{"formula": "Pca2_1 ZrO2 (011) slab in vacuum (8 cation layers)", "case": "polar axis: c, supercell: 1×2, negative-to-positive face transfer: 1 O²⁻ per 76 Å²", "xc": "LDA on r2SCAN+rVV10 geometries", "remark": "not checked against measurements; rough, as the bare film leaves this phase", "energy change from the bare film (per pair of charges put on the faces, negative if favorable) [eV]": 2.342}
{"formula": "Pca2_1 Hf0.5Zr0.5O2 (001) slab in vacuum (6 cation layers)", "case": "polar axis c, Hf and Zr in alternate planes, with 1 × (O²⁻ added on the positive face and O²⁻ taken off on the negative face) per 26 Å² cell, faces named by its polarization as cut", "xc": "HSE06 on r2SCAN+rVV10 geometries", "remark": "not checked against measurements; the film left that phase as it relaxed, and what it became depends on the search; rough, as the bare film leaves this phase", "energy change from the bare film (per pair of charges put on the faces, negative if favorable) [eV]": -0.350}
{"formula": "Pca2_1 HfO2 (001) slab in vacuum (2 cation layers)", "case": "spontaneous polarization along c, positive termination takes up 1 OH⁻ and negative termination 1 H⁺, both per 26 Å²", "xc": "PBEsol on r2SCAN+rVV10 geometries", "remark": "not checked against measurements; rough, as the bare film leaves this phase", "energy change from the bare film (per pair of charges put on the faces, taking up H2O, negative if favorable) [eV]": -0.742}